HSE06 run on diamond cubic Si, Va_Si–Bi_Si, charge state -1, S = 1, approximately C_3v symmetry finished: net spin on all the Bi atoms = 0.01 electrons, net spin on all the Si atoms = 1.99 electrons